Calculated properties

DD-PBE0 run on chlorine substituting for oxygen in amorphous In2O3, at an O site originally bonded to In at 2.05 Å, In at 2.11 Å, In at 2.20 Å, In at 2.23 Å (remark: a learned potential made the glass; not checked against measurements; one site in one model) finished: Fermi level, counted upwards from the conduction band minimum, at which the ion takes two electrons and parts into a neutral O vacancy and a distant ion (charge +1) = 0.36 eV
DD-PBE0 run on one F atom replacing one O atom in amorphous Ga-Zn oxide (Ga:Zn atomic ratio 1:1), at an O site originally bonded to Ga at 1.89 Å, Zn at 1.94 Å, Zn at 1.97 Å, Zn at 2.05 Å (remark: a learned potential made the glass; not checked against measurements; one site in one model; includes a lasting rearrangement of the glass) finished: Fermi level, counted upwards from the conduction band minimum, at which the ion takes two electrons and parts into a neutral O vacancy and a distant ion (charge +1) = -0.65 eV
DFT-HSE06 run on one Cl atom replacing one O atom in amorphous In-Zn oxide (In:Zn atomic ratio 2:1), at an O site originally bonded to In at 2.05 Å, In at 2.10 Å, In at 2.20 Å, In at 2.34 Å (remark: a learned potential made the glass; not checked against measurements; one site in one model) finished: Fermi level, counted upwards from the conduction band minimum, at which the ion takes two electrons and parts into a neutral O vacancy and a distant ion (charge +1) = 0.75 eV
HISS run on a-InGaZnO (In:Ga:Zn = 5:1:3) with one O atom replaced by Cl, at an O site originally bonded to Zn at 2.10 Å, In at 2.10 Å, In at 2.12 Å, In at 2.33 Å (remark: a learned potential made the glass; not checked against measurements; one site in one model; includes a lasting rearrangement of the glass) finished: Fermi level, counted upwards from the conduction band minimum, at which the ion takes two electrons and parts into a neutral O vacancy and a distant ion (charge +1) = 0.70 eV